Task: estimate the PBEsol ΔSCF on r2SCAN+rVV10 geometries result for a C atom (in C4H9O; bonded to O and 3 C) of the adsorbed product of the step OH* + tBuOH → OtBu* + H2O on hydroxylated anatase TiO<sub>2</sub>(001) slab with 4.7 terminally bound OH per nm² of surface (areal coverage of 0.78 per square nanometer) (remark: the real surface's full reconstruction is left out; the product may have lower forms).
Answer: core-level C 1s binding energy (from the vacuum level of the adsorbate-free surface, calibrated to one measured line) 291.86 eV

Q: What does r2SCAN ΔSCF on r2SCAN+rVV10 geometries give for a C atom (in C5H4; bonded to 2 C, and to 3 Rh of the surface) of the adsorbed product of the step C5H5* → C5H4* + H* (earlier: Cp is adsorbed alone) on bare Rh(111) (coverage 1.01 per nm²) (remark: its lab check passed, but had no case like this; the product may have lower forms)?
A: The core-level C 1s binding energy (from the Fermi level, calibrated to one measured line) is 283.78 eV.